DFT results

Crystal; System; Functional; Mean distance from O to 4 Ca neighbours (for the defect's O) [Å]; Net spin moment [μB]
fluorite CaF₂; O–vacancy defect pair (O_F–Vac_F), charge 0, C2v symmetry; r²SCAN; 2.243; 0